Computed values

compound; case; functional; remark; result
amorphous Si40O40N18C10H14 cell representing SiOCN with 11 at.% H; reaction Si-O + CH3OH → Si-OCH3 + H-O of one molecule with one Si-O bond, single typical bond, r = 1.6 Å, empty glass: target Si bonded to 3 O and 1 C, leaving O to 2 Si, inclined 120° to the bond; r²SCAN+rVV10; the glass is a bond-switching model; "Bader charge on the attacked Si atom 3.14 e; Bader charge of the leaving oxygen -1.64 e"
hydrogenated amorphous silicon carbide (SiC:H) with 42% H (modelled as Si40C44H60); reaction Si-C + HBr → Si-Br + H-C of one molecule with one Si-C bond, at one 1.88 Å bond picked as typical, with the attacked Si bonded to 4 C, and the leaving C to 2 H and 2 Si at angles of 107°, 108° and 111° to the bond, before the molecule comes; r²SCAN+rVV10; the glass is a bond-switching model; "Bader charge on the attacked Si atom 2.72 e; Bader charge of the leaving carbon -1.46 e"